Simulation summary

Crystal	Symmetry	Method	Result
Cs2Ti4O9	C2/m	Boltzmann equation in r2SCAN	ratio of coherence conductivity κc to total lattice thermal conductivity κL at 300 K (BTE with the r2SCAN functional) 20.29 %; lattice thermal conductivity anisotropy ratio κ_max/κ_min at 300 K (BTE, r2SCAN) 4.39; 300 K lattice thermal conductivity (LTC) in the lowest-κ direction from r2SCAN Boltzmann transport calculations 0.94 W m-1 K-1; mean fractional phonon linewidth at T = 300 K from r²SCAN Boltzmann transport calculations 2.57 %; r²SCAN-calculated mean κph at 300 K 2.44 W m-1 K-1
Ag2HfTe3	C2/m	r2SCAN+rVV10	formation energy -0.5 eV/atom